First-principles data

| compound | symmetry | functional | formation energy [eV/atom] |
|---|---|---|---|
| IrPS | P213 | PET-OMat-S (machine-learned potential) | -0.75 |